Task: estimate the GGA-PBEsol result for SnSiO3 (#160).
Answer: bulk modulus K 180 GPa